{"formula": "CaNiO2", "sg": "R-3m", "xc": "r²SCAN+U", "G-modulus [GPa]": 88, "modulus of elasticity [GPa]": 223}